{"compound": "free-standing monolayer 2H-MoS2 with a vacancy on the Mo site and an adjacent adsorbed H atom", "method": "HSE06", "preferred charge state when the Fermi level lies at the middle of the band gap [e]": 0.00, "highest accessible stable charge state q [e]": 1, "minimum stable defect charge q_min [e]": -1}
{"compound": "Si3N4", "system": "Si primary knock-on atom (PKA), β-Si3N4 crystal structure, CN = 4 (N), 182-atom box at 0 K, [-0.11 -0.13 0.24 1] recoil, 23° from a direct hit on a bonded neighbour, N atom 1.6 Å downrange at a lateral offset of 0.7 Å, single run with E_PKA = 56.3 eV", "method": "r2SCAN molecular dynamics", "potential energy relative to the perfect crystal at 3.44 fs [eV]": 12.48, "potential energy relative to the perfect crystal at 5.25 fs [eV]": 17.70, "potential energy relative to the perfect crystal at 7.31 fs [eV]": 12.83, "potential energy relative to the perfect crystal at 11.27 fs [eV]": 17.40, "potential energy relative to the perfect crystal at 16.33 fs [eV]": 26.18, "potential energy relative to the perfect crystal at 24.73 fs [eV]": 33.29}
{"compound": "amorphous mixed oxide of indium, gallium and zinc in the atomic proportions 3:1:2", "system": "In atom (bonded to 5 O; to 4 O without the defect; 2.48 Å from the defect) at interstitial H (charge -1; as a hydroxyl; nearest metals In at 2.4 Å, In at 2.5 Å, Ga at 2.6 Å, Zn at 2.7 Å and Zn at 2.8 Å)", "method": "LAK on r2SCAN geometries", "remark": "such values missed their lab check, which had only other elements; a learned potential made the glass; metals trap two of the electrons, and in HSE06 such forms are almost never as stable as charge +1", "¹¹⁵In quadrupolar coupling constant C_Q [MHz]": 322}
{"compound": "Fe", "space_group": "Im-3m", "system": "in shear on (110) along [1-11], other stresses relaxed", "method": "PBEsol", "total magnetic moment per 1-atom cell at 0% shear strain [μ_B]": 2.1, "total magnetic moment per 1-atom cell at 1.4% shear strain [μ_B]": 2.1, "total magnetic moment per 1-atom cell at 3.5% shear strain [μ_B]": 2.1, "total magnetic moment per 1-atom cell at 7% shear strain [μ_B]": 2.11, "total magnetic moment per 1-atom cell at 10.5% shear strain [μ_B]": 2.13, "total magnetic moment per 1-atom cell at 14% shear strain [μ_B]": 2.16}
{"compound": "pristine W(110)", "system": "reaction [C5H7O2]* + Hf(MeCp)2Me(OMe) → Me* + [C5H7O2]Hf(MeCp)2(OMe)* (Hf(MeCp)2Me(OMe) = methoxo(methyl)bis(methylcyclopentadienyl)hafnium) at a full inhibitor layer of acetylacetone (enol) (bound by Hacac → C5H7O2* + ½ H2; 2.7 per nm²), at a gas pressure of 10 Pa, in a 1.48 nm² simulation cell", "method": "transition-state theory on rev-vdW-DF2//r2SCAN+rVV10", "remark": "not checked against measurements; an unconfirmed saddle; with estimated vibrations", "log10 of the site-normalized net reaction rate in s⁻¹ at 150 °C, with competing channels neglected": -30.4, "log10 of the site-normalized net reaction rate in s⁻¹ at 250 °C, with competing channels neglected": -25.6, "log10 of the site-normalized net reaction rate in s⁻¹ at 350 °C, with competing channels neglected": -22.3}
{"compound": "monoclinic HfO2", "space_group": "P21/c", "system": "F on O's site, threefold O site, charge +1, no free-carrier scattering, 1e20 defects/cm³, 300 K, relaxation-time approximation", "method": "PBEsol (partly with r2SCAN force constants) + T-matrix and Boltzmann transport", "remark": "the same calculation in r2SCAN missed its lab check on dopants that give free carriers; the defect's scattering is probably a little low; the host's anharmonic force constants fit less well than usual", "cut-off frequency below which phonon modes account for 50% of the lattice heat conduction [THz]": 2.2, "phonon mean free path (MFP) at which cumulative κ reaches 50% of the total [nm]": 43}
{"compound": "Al-doped antipolar orthorhombic Pbca HfO2 with 6.25% Al on the cation sites and 1.56% charge-compensating O vacancies on the O sites", "system": "polar-phase (001) in-plane lattice, ε∥ = -1%, this phase in its lowest-energy epitaxial orientation, single quasirandom Hf30Al2O63 supercell", "method": "r2SCAN+rVV10", "remark": "not checked against measurements", "shortest axis of the pseudocubic unit cell [Å]": 4.948, "pseudocubic lattice parameter bpc, with apc ≤ bpc ≤ cpc [Å]": 5.042, "maximum pseudocubic lattice parameter [Å]": 5.171}
{"compound": "Sr_Hf–V_O complex at the 180° (010) domain wall in orthorhombic Pca2_1 HfO2", "system": "tetragonal mode preserved across the wall, polar layers in registry, q = 0, defect pair at (0, 0, 0) and (0.25, -0.25, 0.25) in the nonpolar parent cell, 3-fold coordinated O site, one pair per 53 Å² of wall", "method": "LDA on r2SCAN+rVV10 geometries", "remark": "not checked against measurements; the defect partly reverses its neighbours; the defect changes its form as the wall passes", "absolute value of the defect energy difference between the two domains [eV]": 0.968}